Computed values

Within vdW-DF-cx, AgCdCO3H (space group P-6m2, no. 187) is found to have an electron effective mass of 0.36 m_0.

Within DFT (r2SCAN), BeAs2 (space group C2/c, no. 15) is found to have an electron effective mass of 0.23 m_0.

Within DFT (PBEsol), YIn5AlN7 (space group R3m, no. 160) (+1% (0001) biaxial strain) is found to have a volume of 12 Å³/atom.

Fe6IrSi (space group R-3m, no. 166) was studied in hybrid DFT (HSE06), where its formation energy equals -0.2 eV per atom.